wurtzite GaN with Mg on 12.5% of the cation sites and compensating vacancies on 4.17% of the N sites, relaxed lattice parameters and positions (zero stress), one Ga₄₂Mg₆N₄₆ SQS, no configurational averaging by r2SCAN+rVV10 (remark: not checked against measurements) => ε⊥(0) relative to c at fixed strain 9.98, low-frequency dielectric constant for E ∥ c, clamped cell 11.10
(Zn, Si)-codoped w-Al₀.₇₅Sc₀.₂₅N with Zn on 2.08% and Si on 2.08% of cation sites, relaxed lattice parameters and positions (zero stress), one Al₃₄Sc₁₂SiZnN₄₈ SQS, no configurational averaging by DFT (r2SCAN) => ε⊥(0) relative to c at fixed strain 9.18, low-frequency dielectric constant for E ∥ c, clamped cell 11.98